DFT results

compound	symmetry	method	result
BaPt2Zn3	#63	DFT (r2SCAN)	n(Ba 5p) per atom summed over filled states 6.0; band center ε_5p − EF of occupied Ba states -13.93 eV; n(Pt 5d) per atom summed over filled states 9.4; band center ε_5d − EF of occupied Pt states -3.35 eV; n(Zn 3d) per atom summed over filled states 10; band center ε_3d − EF of occupied Zn states -7.41 eV
K2TlLaBr6	#146	r2SCAN+rVV10	n(La 4f) per atom summed over filled states 0.2; centroid of the occupied La 4f PDOS (E_VBM = 0) -1.10 eV; n(Br 4p) per atom summed over filled states 5.5; centroid of the occupied Br 4p PDOS (E_VBM = 0) -1.40 eV
C4H10K2O12P4Zn2	#2	r2SCAN+rVV10	n(C 2p) per atom summed over filled states 3.4; centroid of the occupied C 2p PDOS (E_VBM = 0) -3.85 eV; n(P 3p) per atom summed over filled states 1.3; centroid of the occupied P 3p PDOS (E_VBM = 0) -4.92 eV; n(O 2p) per atom summed over filled states 5.1; centroid of the occupied O 2p PDOS (E_VBM = 0) -2.61 eV
Sc2NiAg	#123	DFT (r2SCAN)	n(Sc 3d) per atom summed over filled states 1.9; band center ε_3d − EF of occupied Sc states -1.94 eV; n(Ni 3d) per atom summed over filled states 8.9; band center ε_3d − EF of occupied Ni states -2.13 eV; n(Ag 4d) per atom summed over filled states 9.7; band center ε_4d − EF of occupied Ag states -5.37 eV
CsK4GaO4	#61	DFT (r2SCAN)	n(Ga 4p) per atom summed over filled states 0.8; centroid of the occupied Ga 4p PDOS (E_VBM = 0) -1.79 eV; n(O 2p) per atom summed over filled states 5.2; centroid of the occupied O 2p PDOS (E_VBM = 0) -0.71 eV
Y4AsS2	C2/m	DFT (r2SCAN)	n(Y 4d) per atom summed over filled states 2.1; band center ε_4d − EF of occupied Y states -2.65 eV; n(As 4s) per atom summed over filled states 1.5; band center ε_4s − EF of occupied As states -11.17 eV; n(As 4p) per atom summed over filled states 3.8; band center ε_4p − EF of occupied As states -3.02 eV
Mg4Ag3Zn	R-3m	DFT (r2SCAN)	n(Ag 4d) per atom summed over filled states 9.9; band center ε_4d − EF of occupied Ag states -5.46 eV; n(Zn 3d) per atom summed over filled states 10; band center ε_3d − EF of occupied Zn states -7.68 eV
Cu2Co3PdSe8	#160	DFT (r2SCAN)	n(Cu 3d) per atom summed over filled states 9.6; band center ε_3d − EF of occupied Cu states -3.12 eV; n(Co 3d) per atom summed over filled states 7.7; band center ε_3d − EF of occupied Co states -1.86 eV; n(Pd 4d) per atom summed over filled states 9.1; band center ε_4d − EF of occupied Pd states -2.98 eV
KBiF6	#206	DFT (r2SCAN)	n(F 2p) per atom summed over filled states 5.6; centroid of the occupied F 2p PDOS (E_VBM = 0) -0.91 eV
Mg3Ir4Al	P4/mmm	DFT (r2SCAN)	n(Ir 5d) per atom summed over filled states 8.4; band center ε_5d − EF of occupied Ir states -2.24 eV; n(Al 3p) per atom summed over filled states 2.3; band center ε_3p − EF of occupied Al states -4.26 eV
Hf3Re2Zn	P4/mmm	DFT (r2SCAN)	n(Hf 5d) per atom summed over filled states 3.1; band center ε_5d − EF of occupied Hf states -2.14 eV; n(Re 5d) per atom summed over filled states 6.1; band center ε_5d − EF of occupied Re states -1.87 eV; n(Zn 3d) per atom summed over filled states 9.9; band center ε_3d − EF of occupied Zn states -7.14 eV
Mg4Ir2InGe	#187	DFT (r2SCAN)	n(Ge 4s) per atom summed over filled states 1.6; band center ε_4s − EF of occupied Ge states -9.03 eV; n(Ge 4p) per atom summed over filled states 3.4; band center ε_4p − EF of occupied Ge states -3.48 eV